Simulation summary

Crystal & Symmetry & Case & Functional & Result & observed \\
\hline
ordered CuAl0.5Ga0.5O2 & No. 164 & - & PBEsol & E_f -1.77 eV/atom & - \\
stannic selenide (SnSe2) & No. 122 & - & HSE06 & calculated lowest direct bandgap 2.200 eV & SnSe2 (CdI2 type (C6), P-3m1): smallest direct gap 1.62 eV (direct transition, optical absorption) \\
intermetallic Ag2CuSn & No. 11 & - & PBE & V/N 18.2 Å^3/atom & - \\
ordered Sr0.5Ca0.5TaO3 & No. 121 & under an applied pressure of 12 GPa & PBEsol & V/N 11.9 Å^3/atom & - \\
CdGaAlSe4 (cadmium gallium aluminum selenide) & No. 82 & lattice fixed to that of ZnGaAlSe4 & PBEsol & min. optical phonon freq. at Γ (imag. as negative) 62.74 cm⁻¹; average ε_∞ 7.516; orientationally averaged refractive index in the long-wavelength limit 2.741; Δn (n_e − n_o) 0.009 & - \\
Mg2SnCdO4 (magnesium tin cadmium oxide) & No. 123 & - & PBEsol & cell length a 3.283 Å; cell length c 9.273 Å; volumetric mass density 5.713 g/cm³; mean nearest-neighbour distance 2.237 Å & - \\
ordered Sn0.75Si0.25O2 & No. 148 & under biaxial strain of +2.4% in the (0001) plane, other dimensions fixed & HSE06@PBE & calculated lowest direct bandgap 2.439 eV & - \\
CoNiSi (cobalt nickel silicide) & No. 194 & - & revPBE & V/N 11.0 Å^3/atom & - \\
intermetallic RbBi2 & No. 227 & - & PET-OMat-S (machine-learned potential) & incompressibility 31 GPa & - \\
ordered W0.75Mo0.25Se2 & No. 25 & under biaxial strain of +1.5% in the (010) plane & vdW-DF & calculated E_gap 0.82 eV & - \\
YInN2 (yttrium indium nitride) & No. 123 & - & PET-OMAD-S (machine-learned potential) & elastic tensor component C44 95.46 GPa & - \\
ordered Sc0.125Ga0.125Al0.75N & No. 12 & under biaxial strain of +1.5% in the (100) plane & mBJ & calculated E_gap 3.70 eV & - \\